DFT results

r2SCAN run on AlIrTaLi in F-43m, P = 12 GPa finished: a-axis lattice constant = 6.015 Å, mass per unit volume = 12.42 g cm⁻³, mean nearest-neighbor separation = 2.605 Å, min. Li–1NN distance = 2.605 Å, maximum distance from Li to its first-shell neighbors = 2.605 Å, relative change in volume ΔV/V_0 = -5.426 %